DFT results

| compound | theory | remark | result |
|---|---|---|---|
| SrN2O6(110) grown on SiC(110) (F-43m) | r2SCAN+rVV10 | - | work of interfacial separation 1.17 J m-2; shortest interfacial contact distance 1.49 Å; interfacial dipole -1.27 eV |
| P63/mcm Hf5Si3(10-10) on R-3m RbSmO2(10-14) | r2SCAN+rVV10 | this method failed a lab check: work of separation | work of interfacial separation 1.38 J m-2 |
| Fm-3m InTe(111) on P-3m1 PdTe2(0001) | r2SCAN+rVV10 | - | work of interfacial separation 0.76 J m-2; shortest interfacial contact distance 2.87 Å; contact potential difference V_CPD -0.70 eV |
| Mo(110) grown on tetragonal BaTiO3(100) | r2SCAN+rVV10 | this method failed a lab check: work of separation | work of interfacial separation 2.27 J m-2 |
| Hf2Si(001) grown on BaSe(100) | r2SCAN+rVV10 | this method failed a lab check: work of separation | work of interfacial separation 1.25 J m-2 |
| Fm-3m HfN(100) on Cmcm SrSn(111) | r2SCAN+rVV10 | - | work of interfacial separation 1.09 J m-2; shortest interfacial contact distance 2.81 Å; contact potential difference V_CPD -1.22 eV |
| ZnTe(110) grown on GaP(110) | r2SCAN+rVV10 | - | work of interfacial separation 0.50 J m-2; shortest interfacial contact distance 2.34 Å; interfacial dipole -0.15 eV |
| Cu(001) on TiSi(210) (FeB structure) | r2SCAN+rVV10 | this method failed its lab check | work of separation (WoS) 3.19 J m-2; work of adhesion (lesser of the work of separation and twice the metal surface energy) 3.19 J m-2; wetting angle 55 deg |
| LiGa(110) grown on PrPt2(110) | r2SCAN+rVV10 | - | work of interfacial separation 2.56 J m-2; shortest interfacial contact distance 2.42 Å; contact potential difference V_CPD 0.41 eV |
| cubic GaN(110) grown on SiC(110) (F-43m) | r2SCAN+rVV10 | - | work of separation (WoS) 6.00 J m-2; shortest interfacial contact distance 1.79 Å; interfacial dipole -0.97 eV |
| Ru(0001) grown on Mg2PN3(100) | r2SCAN+rVV10 | this method failed a lab check: work of separation | work of interfacial separation 1.86 J m-2 |
| BaZnO2(10-10) grown on NaI(110) | r2SCAN+rVV10 | - | work of interfacial separation 0.72 J m-2; shortest interfacial contact distance 2.23 Å; interfacial dipole 0.05 eV |
| InSb(110) grown on Ca3WO6(010) | r2SCAN+rVV10 | - | work of interfacial separation 0.60 J m-2; shortest interfacial contact distance 2.04 Å; interfacial dipole 0.67 eV |
| Sc2C(01-11) grown on CdTe(100) | r2SCAN+rVV10 | this method failed a lab check: work of separation | work of interfacial separation 1.28 J m-2 |
| Sr2NBr(10-14) grown on Pb2O3(10-1) | r2SCAN+rVV10 | - | work of interfacial separation 1.31 J m-2; shortest interfacial contact distance 1.48 Å; interfacial dipole -1.68 eV |
| Au(111)/TiSi-terminated Ti5Si3(10−11) | r2SCAN+rVV10 | this method failed its lab check | work of separation (WoS) 3.16 J m-2; work of adhesion (lesser of the work of separation and twice the metal surface energy) 2.45 J m-2; wetting angle 0 deg |